According to band alignment (HSE06, as a correction to r2SCAN+rVV10), the Ga₄GeSb₂Te (102) surface [I4̄2m] (remark: about 0.3 eV less on a face of like energy) has a margin for making hydrogen at pH 7 by HSE06 of 0.19 eV. At the band alignment (HSE06, as a correction to r2SCAN+rVV10) level, the (001) surface of stannite Cu2CdSiTe4 [I-42m] shows a margin for making hydrogen at pH 7 by HSE06 of 0.38 eV, a margin for making oxygen at pH 7 by HSE06 of -0.32 eV and a limiting margin for splitting neutral water by HSE06 at the most stable face of -0.32 eV. At the band alignment (HSE06, as a correction to r2SCAN+rVV10) level, the PtPS (100) surface [Pbcn] shows a margin for making hydrogen at pH 7 by HSE06 of 0.32 eV, a margin for making oxygen at pH 7 by HSE06 of 0.85 eV and a limiting margin for splitting neutral water by HSE06 at the most stable face of 0.32 eV. At the band alignment (HSE06, as a correction to r2SCAN+rVV10) level, the (0001) surface of CdGeO3 ilmenite [R-3] (atoms: as cut, against: water) shows a margin for making hydrogen at pH 7 by HSE06 of 2.66 eV, a margin for making oxygen at pH 7 by HSE06 of -0.46 eV and a limiting margin for splitting neutral water by HSE06 of -0.46 eV. According to band alignment (HSE06, as a correction to r2SCAN+rVV10), the AgCd₂AlTe₄ (110) surface [I4̄2m] (remark: about 0.3 eV more on a face of like energy) has a margin for making hydrogen at pH 7 by HSE06 of 0.29 eV. At the band alignment (HSE06, as a correction to r2SCAN+rVV10) level, the (010) surface of HgCd2Te3 [Cc] shows a margin for making hydrogen at pH 7 by HSE06 of -0.39 eV, a margin for making oxygen at pH 7 by HSE06 of 0.29 eV and a limiting margin for splitting neutral water by HSE06 at the most stable face of -0.39 eV. According to band alignment (HSE06, as a correction to r2SCAN+rVV10), the CuGa₃As₂Te₂ (114) surface [P4̄m2] (against: water) has a margin for making hydrogen at pH 7 by HSE06 of 0.11 eV, a margin for making oxygen at pH 7 by HSE06 of -0.26 eV and a limiting margin for splitting neutral water by HSE06 of -0.26 eV. According to band alignment (HSE06, as a correction to r2SCAN+rVV10), the cubic SrTiO₃ (110) surface [Pm3̄m] has a margin for making hydrogen at pH 7 by HSE06 of 0.25 eV, a margin for making oxygen at pH 7 by HSE06 of 1.87 eV and a limiting margin for splitting neutral water by HSE06 at the most stable face of 0.25 eV.